Simulation summary

When a vanadium dopant on a Ti site in anatase (TiO₂) (net spin 0 μB at charge +1 and 1 μB at charge 0) is calculated with DFT-r2SCAN (remark: this method missed its lab check), the transition level above valence band (+1/0) is 1.84 eV and the transition level below conduction band (+1/0) is 0.68 eV.
When an extra Sn atom in porous organosilicate glass (SiCOH) with two methyl groups to three Si (mean over cells' lowest sites) is calculated with PBEsol on r2SCAN geometries (remark: not checked against measurements; the glass is a bond-switching model), the transition level above valence band (+2/+1) is 1.62 eV and the transition level above valence band (+1/0) is 2.57 eV.